DFT-r2SCAN run on amorphous InGaZnO4 of low density (5.24 g/cm³), Ga atom (bonded to 4 O; 3.55 Å from the defect) at interstitial H (charge +1; as a hydroxyl; nearest metals Ga at 2.3 Å, Zn at 2.6 Å, In at 2.6 Å, Zn at 3.1 Å and Zn at 3.4 Å) (remark: not checked against measurements; a learned potential made the glass; without the cell's charged background, about 0.2 eV higher per unit of positive charge; with the core hole its sign may differ) finished: initial-state Ga 1s binding energy relative to the average for gallium in the defect-free film = -0.22 eV, change in the atom's initial-state Ga 1s binding energy on introducing the defect = 0.11 eV